Computed values

Q: What does HSE06 hybrid DFT give for a pair made of an Y substitutional on Zr and H at an interstitial site in monoclinic ZrO2 (charge -1, spin 1/2, about C1 symmetry, nucleus: Zr with 7 O at 2.05 to 2.29 Å, 5.7 Å from the atom with the most spin) (remark: hardly checked against measurements for such a metal; this charge is never the stable one; much of the isotropic part may be the PAW potential's error; the isotropic part is numerically unsure by about 3 MHz; the orbital term is left out, and may be large; the isotropic part lacks core polarization)?
A: The zirconium-91 principal hyperfine coupling (smallest in magnitude) is -5.23 MHz, the ⁹¹Zr hyperfine interaction tensor eigenvalue of second-largest magnitude is -6.19 MHz and the zirconium-91 principal hyperfine coupling (largest in magnitude) is -6.60 MHz.

Q: What does HSE06 on r2SCAN geometries give for a Zn atom (neighbours O at 1.99, 2.01 and 2.04 Å; H at 1.63 Å; nearest metal Zn at 3.16 Å; 1.63 Å from the defect) at interstitial H (charge -1; as H on metal; nearest metals Zn at 1.6 Å, In at 2.3 Å, In at 2.6 Å, Zn at 3.7 Å and Ga at 3.7 Å) in amorphous InGaZnO_x (In/Ga/Zn molar ratio 3/1/1) (remark: such values missed their lab check; a learned potential made the glass; usually not the lowest form at this charge; includes a lasting rearrangement of the glass; the sign means little, as η is near 1)?
A: The zinc-67 quadrupolar coupling C_Q is -12.8 MHz and the electric-field-gradient (EFG) asymmetry η is 0.87.

Q: What does DD-r2SCAN give for Ca on Ga's site next to F on N's site in wurtzite GaN (P63mc) (in its lowest form at each charge) (remark: not checked against measurements)?
A: The relaxation volume ΔV_rel of the +1 charge state, Fermi energy at the valence band edge is 13.4 Å3, the V_rel (q = +1, E_F = CBM) is 19.4 Å3, the sensitivity of the defect formation energy to biaxial tensile strain in the (001) plane, charge state +1, electron chemical potential at the VBM is -340 meV/%, the strain sensitivity of the defect formation energy under [100] uniaxial tensile stress, signed minimum over orientations (q = +1, Fermi level at VBM) is -119 meV/% and the max. dE_f/dε over orientations (uniaxial stress ∥ [100], tensile ε > 0, q = +1, E_F = E_VBM) is -105 meV/%.

Q: What does r2SCAN on r2SCAN+rVV10 geometries give for a freestanding polar orthorhombic (Pmn2_1) HfO2 (011) slab with 5 cation layers (indexed on a 3.4 × 5.1 × 3.8 Å cell, with 1 HF taken up on each face per 43 Å² cell, faces named by its polarization as cut) (remark: not checked against measurements)?
A: The energy of the parent bulk crystal relative to the bulk monoclinic (P21/c) phase is 125.0 meV per cation.

Task: estimate the LAK on r2SCAN geometries result for an In atom (bonded to 5 O; 3.28 Å from the defect) at an O vacancy (charge 0; the missing O was bonded to 1 In, 1 Ga and 1 Zn; nearest metals In at 1.8 Å, Ga at 2.0 Å, Zn at 2.2 Å, In at 3.3 Å and In at 3.5 Å) in amorphous In-Ga-Zn oxide (In:Ga:Zn = 2:3:1) (remark: such values missed their lab check, which had only other elements; a learned potential made the glass; includes a lasting rearrangement of the glass; the sign means little, as η is near 1).
Answer: ¹¹⁵In NQCC (C_Q) -129 MHz

Q: What does r2SCAN meta-GGA give for an O atom (bonded to 3 Ga; 3.57 Å from the defect) at interstitial H (charge -1; as H on metal; nearest metals Ga at 1.7 Å, Ga at 1.8 Å, Ga at 2.6 Å, Ga at 2.9 Å and Ga at 3.2 Å) in amorphous Ga2O3 (remark: such values missed their lab check; a learned potential made the glass; usually not the lowest form at this charge)?
A: The ¹⁷O quadrupole coupling C_Q (eQV_zz/h) is 4.78 MHz and the electric-field-gradient (EFG) asymmetry η is 0.24.

Task: estimate the rev-vdW-DF2 result for the reaction 3/2 [RhCl3]2(g) + 7/2 Si2H6(g) → Rh3Si4(s) + 3 SiHCl3(g) + 9 H2(g) (remark: this method missed its lab check, putting depositions too far uphill).
Answer: electronic energy of reaction -18.38 eV, reaction free energy ΔG(T = 200 °C, p_i = 1 bar for each gas) -21.67 eV, reaction free energy ΔG(T = 300 °C, p_i = 1 bar for each gas) -22.28 eV and reaction free energy ΔG(T = 400 °C, p_i = 1 bar for each gas) -22.90 eV

Task: estimate the LAK ΔSCF on r2SCAN geometries result for an O atom (neighbours Ga at 1.83 Å (which has 4 O), Ga at 1.83 Å (4 O), Zn at 1.95 Å (4 O)) in amorphous GaZnO_x (Ga/Zn = 1/1) (defect-free, quenched sample 5) (remark: not checked against measurements; a learned potential made the glass).
Answer: O 1s core-level binding energy shift relative to the O average in the defect-free film 0.25 eV

Q: What does r2SCAN+rVV10 give for Si2H6 adsorption on OH- and H-covered Ge(100)-2×1, one OH and one H per dimer, all OH on the same side of the row (coverage 0.78 per nm², intact) (remark: at best metastable, as a reacted form is lower in r2SCAN+rVV10)?
A: The VL shift upon adsorption is 0.06 eV.

Task: estimate the r2SCAN meta-GGA result for Ag at the coincidence interface of Cu(111) with O-terminated α-Al2O3(0001) (one solute atom per 0.72 nm², matched at 13:4 surface cells, rotated by 13.9°, Al2O3 strained by -4.2% and -4.2%) (remark: not checked against measurements; an idealized interface, with no sites tried inside the Al2O3; the host has moments that may be an artifact; the conductor would break within itself first; the fracture surfaces are metastable; the bare oxygen-rich face may have a lower form).
Answer: free-surface segregation energy of a substitutional solute in copper, segregated to the Cu fracture surface (negative if bound) -1.01 eV

Q: What does PBEsol on r2SCAN+rVV10 geometries give for rutile TiO2 with 1 Pb for Ti and 2 interstitial H in 16 formula units (lowest arrangement found, stress-free, space group P1, the ideal rutile cell's axes a ≤ b) (remark: this method missed its lab check; the rutile cell can't hold a distortion that may lower it)?
A: The electronic dielectric constant along a is 7.26, the relative permittivity at optical frequencies for E ∥ b is 7.33 and the cc component of the high-frequency dielectric tensor ε_∞ is 8.26.

Task: estimate the r2SCAN on PBEsol geometries result for randomly distributed substitutional Ge on Mo sites in cubic Mo (Im-3m) (3.0 per 100 lattice sites).
Answer: approximate percentage of the projected density of states at E_F on Mo atoms 99 % and approximate percentage of the projected density of states at E_F on Ge atoms 1 %